Computed values

tetragonal iron monoboride (space group I41/amd) by r²SCAN => N(EF) 0.42 per eV per atom
monoclinic VNiPt4 (space group C2/m) by r²SCAN => N(EF) 0.91 per eV per atom
YPtZn2 (space group Cmcm) by r²SCAN => N(EF) 0.54 per eV per atom
cubic TaNb (space group Fd-3m) by r²SCAN => N(EF) 1.32 per eV per atom